First-principles data

[PBEsol on HSE06 geometries] diamond cubic Si (Fd-3m), Au on Si's site next to interstitial Cr, charge 0, spin 3/2, about C3v symmetry, nucleus: Cr with 9 Si at 2.51 to 2.75 Å and 1 Au at 2.61 Å, part of the defect and with the most spin (remark: may be spin-contaminated; sensitive to the k-mesh): spin density integrated over the atom's Voronoi cell = 2.652 electrons